Simulation summary

monoclinic BaO6PdSe2 (C2/c, #15); hybrid DFT (HSE06); clamped-ion dielectric permittivity ε(∞): 3.34; refr. index: 1.83; birefringence δ: 0.291; electronic zero-frequency reflectivity R(0): 0.086; electronic polarizability: 18.1 Å³ per formula unit
tetragonal Ag2CaS4Ti (I-42m, #121); hybrid DFT (HSE06); clamped-ion dielectric permittivity ε(∞): 5.73; refr. index: 2.39; birefringence δ: 0.077; electronic zero-frequency reflectivity R(0): 0.169; electronic polarizability: 28.4 Å³ per formula unit
monoclinic Ba2GeSe2Te2 (P2_1/m, #11); hybrid DFT (HSE06); clamped-ion dielectric permittivity ε(∞): 6.10; refr. index: 2.47; birefringence δ: 0.114; electronic zero-frequency reflectivity R(0): 0.179; electronic polarizability: 35.5 Å³ per formula unit
hexagonal PSr (P-62m, #189); hybrid DFT (HSE06); clamped-ion dielectric permittivity ε(∞): 6.40; refr. index: 2.53; birefringence δ: 0.447; electronic zero-frequency reflectivity R(0): 0.188; electronic polarizability: 8.63 Å³ per formula unit
ZnVF6 (P-1); hybrid DFT (HSE06); clamped-ion dielectric permittivity ε(∞): 2.52; refr. index: 1.59; birefringence δ: 0.025; electronic zero-frequency reflectivity R(0): 0.051; electronic polarizability: 7.89 Å³ per formula unit
orthorhombic FO7Ta3 (Cmmm, #65); hybrid DFT (HSE06); clamped-ion dielectric permittivity ε(∞): 4.69; refr. index: 2.17; birefringence δ: 0.369; electronic zero-frequency reflectivity R(0): 0.136; electronic polarizability: 17.5 Å³ per formula unit
triclinic CoO3V (P-1, #2); r2SCAN+U and HSE06; clamped-ion dielectric permittivity ε(∞): 5.74; ionic dielectric constant: 13.0; refr. index: 2.40; birefringence δ: 0.293; electronic zero-frequency reflectivity R(0): 0.169; electronic polarizability: 7.36 Å³ per formula unit
orthorhombic CsCuS4 (P2_12_12_1, #19); hybrid DFT (HSE06); clamped-ion dielectric permittivity ε(∞): 4.49; refr. index: 2.12; birefringence δ: 0.500; electronic zero-frequency reflectivity R(0): 0.129; electronic polarizability: 19.6 Å³ per formula unit
monoclinic Ca3MoO6 (P2_1/c, #14); hybrid DFT (HSE06); clamped-ion dielectric permittivity ε(∞): 4.11; refr. index: 2.03; birefringence δ: 0.042; electronic zero-frequency reflectivity R(0): 0.115; electronic polarizability: 15.5 Å³ per formula unit
rhombohedral Al2MgO6Ti (R3, #146); DFT (r2SCAN); clamped-ion dielectric permittivity ε(∞): 3.88; ionic dielectric constant: 10.3; refr. index: 1.97; birefringence δ: 0.071; electronic zero-frequency reflectivity R(0): 0.106; electronic polarizability: 10.8 Å³ per formula unit
tetragonal F7K3Mn2 (I4/mmm, #139); r2SCAN+U and HSE06; clamped-ion dielectric permittivity ε(∞): 2.07; ionic dielectric constant: 8.29; refr. index: 1.44; birefringence δ: 0.006; electronic zero-frequency reflectivity R(0): 0.032; electronic polarizability: 11.9 Å³ per formula unit
triclinic PS2Se2Y (P-1, #2); r2SCAN and r2SCAN+rVV10; clamped-ion dielectric permittivity ε(∞): 5.63; ionic dielectric constant: 4.93; refr. index: 2.37; birefringence δ: 0.292; electronic zero-frequency reflectivity R(0): 0.166; electronic polarizability: 21.6 Å³ per formula unit
triclinic vanadium dioxide (VO2) (P1, #1); hybrid DFT (HSE06); clamped-ion dielectric permittivity ε(∞): 7.02; refr. index: 2.65; birefringence δ: 0.119; electronic zero-frequency reflectivity R(0): 0.204; electronic polarizability: 4.85 Å³ per formula unit; vs measured: VO2 (P21/c): electronic permittivity = 9.7, refractive index = 2.76 (at 3400 nm)
MnAlF5 (Cmcm); r2SCAN+U and HSE06; clamped-ion dielectric permittivity ε(∞): 2.03; ionic dielectric constant: 5.26; refr. index: 1.43; birefringence δ: 0.017; electronic zero-frequency reflectivity R(0): 0.031; electronic polarizability: 5.17 Å³ per formula unit
orthorhombic BeCdSe2 (Pna2_1, #33); hybrid DFT (HSE06); clamped-ion dielectric permittivity ε(∞): 5.91; refr. index: 2.43; birefringence δ: 0.056; electronic zero-frequency reflectivity R(0): 0.174; electronic polarizability: 13.2 Å³ per formula unit
trigonal Al2Ga3La3O14Sn (P321, #150); hybrid DFT (HSE06); clamped-ion dielectric permittivity ε(∞): 3.49; refr. index: 1.87; birefringence δ: 0.002; electronic zero-frequency reflectivity R(0): 0.091; electronic polarizability: 32.7 Å³ per formula unit
tetragonal GeHgTe4Tl2 (I-42m, #121); r2SCAN and r2SCAN+rVV10; clamped-ion dielectric permittivity ε(∞): 14.0; ionic dielectric constant: 15.9; refr. index: 3.75; birefringence δ: 0.202; electronic zero-frequency reflectivity R(0): 0.335; electronic polarizability: 49.0 Å³ per formula unit
rhombohedral NaO6Sr3Ta (R-3c, #167); DFT (r2SCAN); clamped-ion dielectric permittivity ε(∞): 3.63; ionic dielectric constant: 12.7; refr. index: 1.91; birefringence δ: 0.038; electronic zero-frequency reflectivity R(0): 0.097; electronic polarizability: 17.9 Å³ per formula unit
tetragonal MnNaP (P4/nmm, #129); hybrid DFT (HSE06); clamped-ion dielectric permittivity ε(∞): 7.29; refr. index: 2.70; birefringence δ: 0.447; electronic zero-frequency reflectivity R(0): 0.211; electronic polarizability: 9.07 Å³ per formula unit
tetragonal Ba2F2Te2Zn (P-4m2, #115); r2SCAN and r2SCAN+rVV10; clamped-ion dielectric permittivity ε(∞): 5.23; ionic dielectric constant: 6.34; refr. index: 2.29; birefringence δ: 0.289; electronic zero-frequency reflectivity R(0): 0.153; electronic polarizability: 25.7 Å³ per formula unit
monoclinic Cs2Mo3O12Zr (C2/c, #15); hybrid DFT (HSE06); clamped-ion dielectric permittivity ε(∞): 2.91; refr. index: 1.71; birefringence δ: 0.065; electronic zero-frequency reflectivity R(0): 0.068; electronic polarizability: 33.0 Å³ per formula unit
monoclinic Ag2As2O7 (C2/m, #12); r2SCAN and HSE06 (remark: has imaginary modes); clamped-ion dielectric permittivity ε(∞): 4.90; refr. index: 2.21; birefringence δ: 0.764; electronic zero-frequency reflectivity R(0): 0.143; electronic polarizability: 20.7 Å³ per formula unit; highest LO frequency of the IR-active modes: 983 cm⁻¹
BaSb (P-6m2); r2SCAN and r2SCAN+rVV10; clamped-ion dielectric permittivity ε(∞): 10.1; ionic dielectric constant: 4.35; refr. index: 3.18; birefringence δ: 1.612; electronic zero-frequency reflectivity R(0): 0.272; electronic polarizability: 15.4 Å³ per formula unit
hexagonal molybdenum dinitride (MoN2) (P-6m2, #187); DFT (r2SCAN); clamped-ion dielectric permittivity ε(∞): 14.9; ionic dielectric constant: 0.02; refr. index: 3.86; birefringence δ: 0.376; electronic zero-frequency reflectivity R(0): 0.346; electronic polarizability: 5.56 Å³ per formula unit
LiPN2 (I-42d); hybrid DFT (HSE06); clamped-ion dielectric permittivity ε(∞): 3.91; refr. index: 1.98; birefringence δ: 0.040; electronic zero-frequency reflectivity R(0): 0.108; electronic polarizability: 4.37 Å³ per formula unit
monoclinic F7PbTa (P2_1/m, #11); hybrid DFT (HSE06); clamped-ion dielectric permittivity ε(∞): 2.72; refr. index: 1.65; birefringence δ: 0.034; electronic zero-frequency reflectivity R(0): 0.060; electronic polarizability: 10.6 Å³ per formula unit
hexagonal cesium platinide (Cs2Pt) (P6_3/mmc, #194); DFT (r2SCAN); clamped-ion dielectric permittivity ε(∞): 6.23; ionic dielectric constant: 19.8; refr. index: 2.50; birefringence δ: 0.119; electronic zero-frequency reflectivity R(0): 0.183; electronic polarizability: 17.3 Å³ per formula unit
monoclinic Al2GaP3 (Cc, #9); hybrid DFT (HSE06); clamped-ion dielectric permittivity ε(∞): 7.76; refr. index: 2.78; birefringence δ: 0.002; electronic zero-frequency reflectivity R(0): 0.222; electronic polarizability: 20.3 Å³ per formula unit
orthorhombic yttrium oxyfluoride (YOF) (Pbca, #61); DFT (r2SCAN); clamped-ion dielectric permittivity ε(∞): 3.27; ionic dielectric constant: 9.78; refr. index: 1.81; birefringence δ: 0.039; electronic zero-frequency reflectivity R(0): 0.083; electronic polarizability: 4.05 Å³ per formula unit; vs measured: YOF (orthorhombic): refractive index = 1.76 (at 589 nm)
orthorhombic rubidium calcium bromide (RbCaBr3) (Pnma, #62); hybrid DFT (HSE06); clamped-ion dielectric permittivity ε(∞): 2.82; refr. index: 1.68; birefringence δ: 0.006; electronic zero-frequency reflectivity R(0): 0.064; electronic polarizability: 15.4 Å³ per formula unit
cubic gadolinium gallium garnet (Gd3Ga5O12) (Ia-3d, #230); r2SCAN and HSE06; clamped-ion dielectric permittivity ε(∞): 3.75; ionic dielectric constant: 9.07; refr. index: 1.94; birefringence δ: 0.000; electronic zero-frequency reflectivity R(0): 0.102; electronic polarizability: 27.0 Å³ per formula unit; vs measured: refractive index = 1.94 (single crystal, at 1150 nm)
monoclinic GeNb2O6 (C2/c, #15); DFT (r2SCAN) (remark: has imaginary modes); clamped-ion dielectric permittivity ε(∞): 5.99; refr. index: 2.45; birefringence δ: 0.271; electronic zero-frequency reflectivity R(0): 0.176; electronic polarizability: 17.0 Å³ per formula unit; highest LO frequency of the IR-active modes: 928 cm⁻¹